Simulation summary

Calculations on the (101) surface of Ti5Te4 (space group I4/m) (6.9 Å film) with vdW-DF3-opt1 (remark: doubtful: it includes the strain energy of another functional's geometry) yield a surface energy of 1.32 J/m².
With r2SCAN+rVV10, we obtain for a neutral missing Bi atom (site 1 of 4) in tetragonal Ca4Ni3Bi8 (space group P-4m2) (supercell of 30 atoms) (remark: doubtful: the cells may differ in a second way, such as a distortion that only some of them made, so their differences needn't come from the stated change) a density of states within about 0.4 eV of the Fermi level of 0.550 states/eV per atom.
With BEEF-vdW, we obtain for CrFe2PtPd2 (space group C2/m) a net moment of 1.52 μB per atom.
Calculations on InAl4P4Sb (space group Imm2) with r2SCAN+D3(BJ) yield a calculated band gap of 0.47 eV.
Calculations on a neutral missing O atom (site 1 of 4) in triclinic CrVP2O8F2 (space group P-1) (supercell of 28 atoms) with HSE06 hybrid DFT yield a calculated gap between filled and empty levels of 2.465 eV, a net spin moment of the cell of 8 μB and a largest spin moment on one atom of 2.840 μB.
With HSE06 hybrid DFT, we obtain for the (11-20) surface of LiSbO3 (space group R-3c) (5.2 Å film) an ionization potential of 8.29 eV.
With SOGGA, we obtain for a (100)-oriented tetragonal Hg4ZnS5 surface (space group I-4m2) (t_film = 6.1 Å) (remark: doubtful: it includes the strain energy of another functional's geometry) a surface energy of 0.32 J/m².
With r2SCAN meta-GGA, we obtain for Se at the P position (site 4 of 8) in orthorhombic thallium pentaphosphide (space group Pmc21) (1-in-20 replacement) a calculated widest gap near the Fermi level of 0.518 eV and a calculated gap between filled and empty levels of 0.000 eV.